DFT results

At the r²SCAN level, Sn2GeSi3C2 (Pmm2) shows a density of states within about 0.4 eV of the Fermi level of 0.236 states/eV per atom and an energy of mixing from Ge3Si3C2 and Sn3Si3C2 in the Pmm2 structure of 76.97 meV/atom.
At the PBEsol level, the neutral platinum vacancy (next to 4 Al, 4 Pd and 4 Ti) in Ti2MnPt2PdAl2 (#115) (32-atom simulation cell) shows a density of states within about 0.4 eV of the Fermi level of 0.506 states/eV per atom.
According to r2SCAN+D3(BJ), ZrTaNbMoS8 (#25) (remark: doubtful: two programs disagree under rVV10) has a density of states within about 0.4 eV of the Fermi level of 0.364 states/eV per atom.
According to r2SCAN+SOC, a substitutional yttrium impurity at the gold site in Au3Cu (#221) (1 out of 24) has a density of states within about 0.4 eV of the Fermi level of 0.320 states/eV per atom.
At the HSE06 level, Sc substituting for Hf in Hf2TaRu (P4/mmm) (1 in 16) shows a density of states within about 0.4 eV of the Fermi level of 0.623 states/eV per atom.
At the OFR2 level, Ag2Cu (#123) shows a density of states within about 0.4 eV of the Fermi level of 0.277 states/eV per atom.
At the r²SCAN level, a neutral carbon antisite on the nitrogen site (site 2 of 2) in Zr8Ge2C3N3 (#164) (48-atom simulation cell) shows a density of states within about 0.4 eV of the Fermi level of 0.278 states/eV per atom.
According to HISS, a substitutional antimony impurity at the arsenic site in Sc5As4S (#87) (1 out of 16) has a density of states within about 0.4 eV of the Fermi level of 0.186 states/eV per atom.
At the r²SCAN level, Sr2Au4InSn3 (C222) shows a density of states within about 0.4 eV of the Fermi level of 0.389 states/eV per atom.
According to WC, a substitutional barium impurity at the lanthanum site (14-fold site) in La3GaAl3 (#2) (1 out of 12) (remark: doubtful: the cells may differ in a second way, such as a distortion that only some of them made, so their differences needn't come from the stated change) has a density of states within about 0.4 eV of the Fermi level of 0.896 states/eV per atom.
At the MS-PBEl level, HfZr2NbTe8 (P-1) shows a density of states within about 0.4 eV of the Fermi level of 0.433 states/eV per atom.
At the optB86b-vdW level, Rh4SiP (#166) shows a density of states within about 0.4 eV of the Fermi level of 0.563 states/eV per atom.
At the optB88-vdW level, a neutral B interstitial in La2GaSb4 (P-4m2) (28-atom cell) shows a density of states within about 0.4 eV of the Fermi level of 0.405 states/eV per atom.
According to PBEsol, FeCo3B4 (#6) has a density of states within about 0.4 eV of the Fermi level of 0.658 states/eV per atom, a spin polarisation near the Fermi level of -27.13 % and a largest spin moment on one atom of 0.838 μB.
At the r2SCAN+SOC level, Ag substituting for Ti (14-fold site) in Ti (P6/mmm) (1 in 36) (remark: doubtful: the average over energy may be far from the value at the Fermi level itself, and can even change the other way) shows a density of states within about 0.4 eV of the Fermi level of 1.048 states/eV per atom.
At the SOGGA level, a substitutional cadmium impurity at the tin site in AgCu4Sn (#216) (1 out of 4) shows a density of states within about 0.4 eV of the Fermi level of 0.363 states/eV per atom.
According to LDA, Mn substituting for Ti in D019 Ti3In (P63/mmc) (1 in 18) has a density of states within about 0.4 eV of the Fermi level of 1.386 states/eV per atom, a spin polarisation near the Fermi level of 1.48 %, a net spin moment of the cell of 1.968 μB and a largest spin moment on one atom of 2.676 μB.
According to HSEsol, a neutral Pb-on-Pd antisite in PbPdO2 (Imma) (32-atom cell) (remark: doubtful: the average over energy may be far from the value at the Fermi level itself, and can even change the other way) has a density of states within about 0.4 eV of the Fermi level of 0.005 states/eV per atom.
At the r2SCAN+rVV10 level, Ni10Ag2ZnSb3 (#25) (short dopant–dopant distance) shows a density of states within about 0.4 eV of the Fermi level of 0.743 states/eV per atom and an interaction energy of the pair (negative for attraction) of -0.791 eV.
According to SG4, a substitutional indium impurity at the gold site in Y2Rh3Au (#166) (1 out of 4) has a density of states within about 0.4 eV of the Fermi level of 0.800 states/eV per atom.
According to r2SCAN+SOC, a substitutional hafnium impurity at the zirconium site (site 1 of 3) in Zr5P2Se4 (#12) (1 out of 15) has a density of states within about 0.4 eV of the Fermi level of 0.321 states/eV per atom.
According to HISS, a neutral yttrium antisite on the aluminum site in Y3Zn9Al2 (#12) (28-atom simulation cell) has a density of states within about 0.4 eV of the Fermi level of 0.343 states/eV per atom.
At the GAM level, W substituting for Mo in NbMoCr4 (F-43m) (1 in 4) shows a density of states within about 0.4 eV of the Fermi level of 1.342 states/eV per atom.
According to rev-vdW-DF2, a neutral Ga vacancy (site 2 of 4) in Ga4N3P (R3m) (32-atom cell) has a density of states within about 0.4 eV of the Fermi level of 0.200 states/eV per atom.